r2SCAN+rVV10 gives monoclinic Cl7CsK2Sr2 (C2/m) an average electron effective mass of 0.48 m_0.